Simulation summary

PBEsol predicts that TiCoCuAl (P4mm, #99) ((001)-plane biaxial strain: -0.8%) has a volume of 13 Å³/atom.

PET-MAD-S 1.6 (machine-learned potential) gives Ge2Si (C2/m, #12) ((001)-plane biaxial strain: +0.5%) a lowest optical phonon at the zone centre (negative if imaginary) of 91.53 cm⁻¹.

PBEsol predicts that TlGaSeTe (Fmmm) has a longest distance from Se to its first shell of neighbours of 2.457 Å.

r2SCAN predicts that B2 TiRu has a density of states within about 0.2 eV of the Fermi level of 0.223 states/eV per atom and a mean Fermi velocity of 7.472 10⁵ m/s.

LDA predicts that Ga5AlN5P (P3m1, #156) has a formation energy of -0.7 eV/atom.

GFN1-xTB (tight binding) predicts that VTiCN (R3m, #160) (+1% [1-100] uniaxial strain) has an energy relative to the unstrained cell of 0.992 meV/atom and a uniaxial stress, positive in tension of 2.976 GPa.

PBE predicts that Mg3CdNi2Te6 (Pm, #6) has a density of 4.796 g/cm³, a mean distance to the nearest neighbour of 2.670 Å, a lattice constant a of 7.689 Å, a lattice constant b of 4.429 Å, a lattice constant c of 10.86 Å and a β of the conventional cell of 90.12 °.

PBE gives MgCu2O4 (R3m, #160) a magnetic moment of 0.1 μB/atom.

LDA predicts that Na4HgAs2 (R-3m, #166) (fixed Na4HgP2 cell) has a calculated smallest direct gap of 0.953 eV.

PBEsol predicts that W2MoSi6 (C222, #21) ((100)-plane biaxial strain: +1.2%) (remark: without LO-TO splitting) has a highest zone-center phonon of 406 cm-1.

r2SCAN predicts that YSc3Al2N6 (C2) (-2% biaxial strain in the (001) plane) has a hole mass (harmonic mean over directions) of 0.432 m_e, an energy relative to the unstrained cell of 14.47 meV/atom and a mean in-plane stress, positive in tension of -10.89 GPa.

PBE predicts that AgGaOTe (R3m, #160) (at 2 GPa) has a density of states within about 0.2 eV of the Fermi level of 0.316 states/eV per atom.

LDA gives InGaSeTe (P-6m2) (remark: doubtful: the gap is so narrow that the bands may be crossed or inverted) a calculated band gap of 0.1 eV.

r2SCAN predicts that InGaPSb (Cm, #8) (-2.4% [001] uniaxial strain) has a calculated band gap of 0.2 eV.

MACE-MPA-0 (machine-learned potential) predicts that Cs2HgS2 (Pbam, #55) ((010)-plane biaxial strain: -1.2%) has an energy relative to the unstrained cell of 0.738 meV/atom and a mean in-plane stress, positive in tension of -0.248 GPa.

r2SCAN predicts that rocksalt zirconium(III) nitride ((001)-plane biaxial strain: -3%) (remark: without LO-TO splitting) has a highest zone-center phonon of 573 cm-1.